Simulation summary

Task: estimate the DFT (r2SCAN) result for NaAgGa₂O₄ [P2₁, no. 4].
Answer: incompressibility 93 GPa

Q: What does HSEsol give for CuNbO3 [C2/m]?
A: The formation enthalpy is -2.10 eV/atom.

Task: estimate the DFT (r2SCAN) result for Sm₃Ga₂Sn₃(310) surface [Cmcm, no. 63].
Answer: E_vac − EF 3.86 eV

Q: What does TASK give for α-V₂O₅ [Pmmn, no. 59]?
A: The calculated min. direct gap minus Eg (TASK mGGA) is 0.29 eV.